Ge(100)-(2×1), with one SH and one H on each dimer, and every SH on the same side of the row, F atom (in F5W; bonded to W; F-W 1.89 Å) of the adsorbed product of the step S-H* + WF6 → S-WF5* + HF, coverage 0.78 per nm² by PBEsol ΔSCF on r2SCAN+rVV10 geometries (remark: not checked against measurements; the product may have lower forms; less sure, as electrons probably drifted into a level that the hole pulls down) -> F 1s binding energy shift relative to F bonded to W in gas-phase WF$_{6}$ -3.93 eV
hydroxylated monoclinic HfO2(-111), with 2.3 terminal OH, 2.3 bridging OH and 2.3 H2O per nm², F atom (bonded to Hf of the surface; accepting an H bond from O) of reacted XeF2 (split into Xe (with no bond to the surface) and 2 × F (on Hf)), coverage 0.76 per nm² by r2SCAN ΔSCF on r2SCAN+rVV10 geometries (remark: not checked against measurements; other products may be lower) -> F 1s binding energy shift relative to F bonded to Xe in gas-phase XeF$_{2}$ -2.89 eV, initial-state contribution to the F 1s core-level shift relative to F bonded to Xe in gas-phase XeF$_{2}$ -2.00 eV, F 1s core-level shift minus its initial-state part, relative to F bonded to Xe in gas-phase XeF$_{2}$ -0.89 eV
OH-terminated m-ZrO$_{2}$($\bar{1}$11) (4.5 bridging OH nm⁻²), F atom (bonded to Xe) of intact adsorbed XeF2, 0.75 nm⁻² coverage by r2SCAN ΔSCF on r2SCAN+rVV10 geometries (remark: not checked against measurements; at best metastable, as a reacted form is lower; less sure, as electrons probably drifted into a level that the hole pulls down) -> F 1s binding energy shift relative to F bonded to Xe in gas-phase XeF$_{2}$ -1.46 eV, F 1s core-level shift minus its initial-state part, relative to F bonded to Xe in gas-phase XeF$_{2}$ -1.99 eV
hydroxylated α-Al2O3(0001), with 15.3 bridging OH per nm², F atom (bonded to P; accepting 2 H bonds from O; one of 4 alike) of intact adsorbed PF5, coverage 0.73 per nm² by r2SCAN ΔSCF on r2SCAN+rVV10 geometries (remark: not checked against measurements; at best metastable, as a reacted form is lower; a bond of the surface opens) -> F 1s BE shift from the 5-atom average of F bonded to P in gas-phase PF$_{5}$ -3.94 eV, initial-state term of the F 1s core-level binding-energy shift relative to F with an P neighbour in gaseous PF$_{5}$, averaged over 5 such atoms -2.51 eV, final-state effect on the F 1s BE shift, referenced to F bonded to P in the gas-phase PF$_{5}$ molecule (average of 5 such atoms) -1.43 eV